Crystal, Space group, Case, expt., Functional, Remark, Theoretical bandgap energy [eV]
Zn2HgSeTe2, I-4m2, -, -, PBEsol+D3, -, 0.37
ZnCdGeSiO6, R3, "+3% uniaxial strain along [0001], other dimensions held", -, HSE06@PBE, -, 3.98
trigonal Te, P3121, +2.4% equibiaxial strain in (0001), unstrained Te (P3121): band gap 0.33 eV (298 K), DFT-HSE06, "doubtful: the step to a band edge, which was taken from another method's bands, may not hold here", 0.56
In5Al3P7As, Cm, -1.5% equibiaxial strain in (001), -, DFT-PBEsol, -, 1.20